{"formula": "Pca2_1 ZrO2 (010) slab in vacuum (6 cation layers)", "case": "c-axis polarization, 1 H2O added to each side of the slab, in-plane cell area 27 Å²", "xc": "r2SCAN+rVV10", "remark": "not checked against measurements", "separation of cation layers 1 and 2 (layer 1 outermost, mean of the two faces) [Å]": 2.319, "separation of cation layers 2 and 3 (layer 1 outermost, mean of the two faces) [Å]": 2.710, "separation of cation layers 3 and 4 (layer 1 outermost, mean of the two faces) [Å]": 2.342}
{"formula": "vacuum-separated HfO2 (111) slab containing 5 cation layers and constructed from the monoclinic structure (space group P21/c)", "case": "clean film held at +1.5% biaxial lattice strain", "xc": "r2SCAN+rVV10", "remark": "not checked against measurements", "separation of cation layers 1 and 2 (layer 1 outermost, mean of the two faces) [Å]": 2.766, "separation of cation layers 2 and 3 (layer 1 outermost, mean of the two faces) [Å]": 2.782}